DFT results

We ran DFT-r2SCAN on vacancy-mediated migration of Os in NiAl in Pm-3m, #221 (initial configuration Os on Al site plus V(Al), ground-state pair has Os shifted to the Ni site) and found that its Bader charge on Os in the most stable configuration is -2.93 e, its magnetic moment of Os in the lowest-energy state is 0 μB, its relaxation volume in the lowest-energy state is -4.7 Å³, its d_min(Os-Al) in the lowest-energy configuration is 2.48 Å and its d_min(Os-Ni) in the lowest-energy configuration is 2.53 Å.
We ran DFT-r2SCAN on vacancy-mediated migration of Os in TaC in Fm-3m, #225 (replacing tantalum, with a tantalum-site vacancy as its partner) and found that its Bader charge on Os in the most stable configuration is 0.73 e, its magnetic moment of Os in the lowest-energy state is 0 μB, its relaxation volume in the lowest-energy state is -3.7 Å³ and its d_min(Os-C) in the lowest-energy configuration is 2.19 Å.
We ran DFT-r2SCAN on a substitutional Os atom (Os_Au) in Au in Fm-3m, #225 and found that its Os Bader charge is 0.29 e, its local magnetic moment on Os is 1.18 μB, its Ω_rel is -2.6 Å³ and its d_min(Os-Au) is 2.86 Å.